Formula & Symmetry & Functional & Remark & ΔH_f [eV/atom] & measured \\
\hline
Ag₃Te₂ & P4̄2₁m, tetragonal & DFT-HSE06 & doubtful: it includes the strain energy of another functional's geometry & -0.10 & - \\
Sc₃Te & Cmcm, orthorhombic & LAK & doubtful: it includes the strain energy of another functional's geometry & -0.56 & - \\
Sc3Ru2Al & P4/mmm & DFT-r2SCAN & - & -0.64 & - \\
CdHg₂Zn₂Se₅ & Imm2, orthorhombic & PET-OMAD-S (machine-learned potential) & - & -0.45 & - \\
baryte (BaSO₄) & - & MACE-MPA-0 (machine-learned potential) & - & -2.42 & formation enthalpy -1465 kJ/mol (298.15 K) \\
Fe₅Sn & C2/m, monoclinic & DFT-r2SCAN & - & 0.03 & - \\
K₄AgAuBr₁₀ & P4mm, tetragonal & DFT-HSE06 & - & -1.06 & - \\
Ge₂BiSb₃Te₈ & Pm, monoclinic & r²SCAN+rVV10 & - & -0.12 & - \\